Calculations on CuNiFe4O8 (C2/m, No. 12) with r2SCAN+U yield an avg. Bader vol. (Cu) of 8.7 Å³, an avg. Bader vol. (Ni) of 8.5 Å³, an avg. Bader vol. (Fe) of 8.4 Å³ and an avg. Bader vol. (O) of 12.0 Å³.